{"compound": "S-for-Si substitution at the Σ5 (310)[001] STGB of fluorite NiSi2", "system": "one solute per 0.92 nm² of boundary area", "method": "r²SCAN", "remark": "not checked against measurements", "E_seg,min (from a substitutional site in bulk NiSi2, negative if bound) [eV]": -1.09}